## clean α-Al$_2$O$_3$(0001) surface, F atom (bonded to C; one of 4 alike) of intact adsorbed hexafluoroacetylacetone (enol), 0.73 nm⁻² coverage
PBEsol ΔSCF on r²SCAN+rVV10 geometries results
remark: its lab check passed, but had no case like this; at best metastable, as a reacted form is lower; a bond of the surface opens
F 1s core ionization energy (relative to the vacuum level of the surface with no adsorbate, calibrated using one experimental peak): 694.08 eV

## clean m-HfO$_2$($\bar{1}$11), F atom (in F3Si; bonded to Si, and to Hf of the surface) of reacted SiF4 (split into F3Si (on Hf and O) and F (on Hf)), 0.76 nm⁻² coverage
r²SCAN ΔSCF on r²SCAN+rVV10 geometries results
remark: its lab check passed, but had no case like this; other products may be lower
F 1s core ionization energy (relative to the vacuum level of the surface with no adsorbate, calibrated using one experimental peak): 693.05 eV

## α-cristobalite SiO$_2$(101) surface with 4.9 single silanol groups per nm², F atom (in a molecule with no bond to the surface; bonded to H; accepting 2 H bonds from O, donating an H bond to O) of intact adsorbed HF, 0.61 nm⁻² coverage
HSE06 ΔSCF on r²SCAN+rVV10 geometries results
remark: its lab check passed, but had no case like this
F 1s core ionization energy (relative to the vacuum level of the surface with no adsorbate, calibrated using one experimental peak): 692.48 eV

## chlorine-passivated Si(100)-2×1 surface with a single Cl on every dimer atom, F atom (bonded to Hf; F-Hf 1.96 Å) of intact adsorbed HfF4, 0.85 nm⁻² coverage
PBEsol ΔSCF on r²SCAN+rVV10 geometries results
remark: its lab check passed, but had no case like this; at best metastable, as a reacted form is lower
F 1s core ionization energy (relative to the vacuum level of the surface with no adsorbate, calibrated using one experimental peak): 690.01 eV